HfO<sub>2</sub>(001) (monoclinic, clean surface), surface O atom (bonded to 2 Hf, and to C of the adsorbate; level with the adsorbate-free surface's top heavy atom) beside intact adsorbed C2H4, adsorbate coverage of 0.95 per nm²
functional: PBEsol ΔSCF on r2SCAN+rVV10 geometries
remark: its lab check passed, but had no case like this; the surface is metastable, as it has a lower form; a bond of the surface opens
O 1s binding energy (referenced to the vacuum level of the adsorbate-free surface, calibrated to one measured line): 537.17 eV
ΔE<sub>B</sub>(O 1s) relative to the substrate line: 0.99 eV

α-cristobalite SiO2(101) with 4.9 single silanols per nm², surface O atom (bonded to Si, and to Hf of the adsorbate; 0.4 Å below the adsorbate-free surface's top heavy atom) beside the adsorbed product of the step O-Hf(NEtMe)3* + O → O-HfO(NEtMe)2* + NEtMe (earlier: Hf(NEtMe)4 binds at O-H and loses NEtMe as HNEtMe), coverage 0.61 per nm²
functional: PBEsol ΔSCF on r2SCAN+rVV10 geometries
remark: its lab check passed, but had no case like this; the product may have lower forms
O 1s binding energy (referenced to the vacuum level of the adsorbate-free surface, calibrated to one measured line): 536.65 eV
ΔE<sub>B</sub>(O 1s) relative to the substrate line: -1.29 eV

a-InGaZnO<sub>4</sub> with OH coverage of 6.9 nm⁻², surface O atom (bonded to Zn and Ga, and to Zr of the adsorbate; 0.5 Å below the adsorbate-free surface's top heavy atom) beside the adsorbed product of the step O-Zr(C5H5)(NMe2)2* + H2O → O-Zr(C5H5)(NMe2)(OH)* + HNMe2 (earlier: ZrCp(NMe2)3 binds at O-H and loses NMe2 as HNMe2), adsorbate coverage of 0.86 per nm²
functional: HSE06 ΔSCF on r2SCAN+rVV10 geometries
remark: its lab check passed, but had no case like this; one small patch, and a learned potential made the glass; the surface is metastable, as it has a lower form; the product may have lower forms
O 1s binding energy (referenced to the vacuum level of the adsorbate-free surface, calibrated to one measured line): 534.52 eV
ΔE<sub>B</sub>(O 1s) relative to the substrate line: -0.02 eV

hydroxylated α-Al<sub>2</sub>O<sub>3</sub>(0001) surface with 15.3 bridging OH groups per nm², O atom (in C4H10O2Sb; bonded to C and Sb; accepting an H bond from O; one of 2 alike) of the adsorbed product of the step O-H* + Sb(OEt)3 → O-Sb(OEt)2* + EtOH, adsorbate coverage of 0.73 per nm²
functional: HSE06 ΔSCF on r2SCAN+rVV10 geometries
remark: its lab check passed, but had no case like this; the product may have lower forms; less sure, as electrons probably drifted into a level that the hole pulls down
O 1s binding energy (referenced to the vacuum level of the adsorbate-free surface, calibrated to one measured line): 535.35 eV
ΔE<sub>B</sub>(O 1s) relative to the substrate line: 1.20 eV

hydroxylated hexagonal (wurtzite) ZnO(10-10) with terminal OH at 3.0, bridging OH at 3.0 and H<sub>2</sub>O at 3.0 per nm², surface O atom (bonded to H and Zn, and to In of the adsorbate; donating an H bond to O; level with the adsorbate-free surface's top heavy atom) beside the adsorbed product of the step O-H* + InMe3 → O-InMe2* + CH4, adsorbate coverage of 0.75 per nm²
functional: HSE06 ΔSCF on r2SCAN+rVV10 geometries
remark: its lab check passed, but had no case like this; the product may have lower forms
O 1s binding energy (referenced to the vacuum level of the adsorbate-free surface, calibrated to one measured line): 535.67 eV
ΔE<sub>B</sub>(O 1s) relative to the substrate line: 0.72 eV